## a Ge vacancy near the interface of pseudomorphic Si0.75Ge0.25 on Si(001), 2.1 Å into the Si0.75Ge0.25 from interface 1, at a site bonded to 4 Si
HISS results
remark: one site in one model; shallow levels aren't counted; a nearby site is lower; a lower state of another sort isn't counted
energetically favoured charge state with E$_{F}$ at the top of the Si$_{0.75}$Ge$_{0.25}$ valence band: 1 e
stable charge state for the Fermi level at the Si$_{0.75}$Ge$_{0.25}$ conduction band minimum: -2 e

## Si dangling bond back-bonded to two O atoms and one Si atom near the SiO$_{2}$/Si$_{0.75}$Ge$_{0.25}$(110) interface (Si$_{0.75}$Ge$_{0.25}$ strained to Si), 1.4 Å into the a-SiO$_{2}$ from interface 1
HISS results
remark: one site in one model; shallow levels aren't counted
energetically favoured charge state with E$_{F}$ at the top of the Si$_{0.75}$Ge$_{0.25}$ valence band: 1 e
stable charge state for the Fermi level at the Si$_{0.75}$Ge$_{0.25}$ conduction band minimum: 0.00 e

## C on Si's site with added H near the interface of HfO2/SiO2 on Si0.75Ge0.25(001) strained to Si, distance into Si$_{0.75}$Ge$_{0.25}$ from interface 1: 3.1 Å (upper (001) face of Si$_{0.75}$Ge$_{0.25}$, SiO$_{2}$ overlayer)
HISS results
remark: one site in one model; shallow levels aren't counted
energetically favoured charge state with E$_{F}$ at the top of the Si$_{0.75}$Ge$_{0.25}$ valence band: 0.00 e
stable charge state for the Fermi level at the Si$_{0.75}$Ge$_{0.25}$ conduction band minimum: -1 e